Within r²SCAN-L, MgHg₃SeTe₃ (Cm, #8) is found to have a formation enthalpy of -0.34 eV atom⁻¹.
Within r²SCAN+SOC, CaTlSbBr₆ (P312, #149) is found to have a formation enthalpy of -1.39 eV atom⁻¹.
Na₂In₂OSe₃ (C2, #5) was studied in MACE-MPA-0+D3(BJ) (machine-learned potential), where its formation enthalpy equals -1.03 eV atom⁻¹.
LaGa₆Zn (P4/mmm, #123) was studied in BEEF-vdW, where its formation enthalpy equals -0.31 eV atom⁻¹.
Within vdW-DF-cx, Ba₂SrPbTe₄ (P2/m, #10) is found to have a formation enthalpy of -1.54 eV atom⁻¹.
Within r²SCAN, PbCd2SSe2 (P3m1) is found to have a formation enthalpy of -0.68 eV atom⁻¹.
Li₂CdSnSeSTe₂ (Cm, #8) was studied in AM05 (remark: doubtful: it includes the strain energy of another functional's geometry), where its formation enthalpy equals -0.64 eV atom⁻¹.
Within LDA, CsVS₃ (C222₁, #20) is found to have a formation enthalpy of -1.36 eV atom⁻¹.
Within r²SCAN, ScIn₃AlN₅ (R3m, #160) is found to have a formation enthalpy of -0.66 eV atom⁻¹.
CdZnGeSe₄ (I-4, #82) was studied in PET-MAD-S 1.6+D3(BJ) (machine-learned potential), where its formation enthalpy equals -0.57 eV atom⁻¹.
Within PET-OMat-S (machine-learned potential), MoAu3Zn2 (P4/mmm) is found to have a formation enthalpy of -0.04 eV atom⁻¹.
Within r²SCAN, NbAuAl (P-6m2, #187) is found to have a formation enthalpy of -0.29 eV atom⁻¹.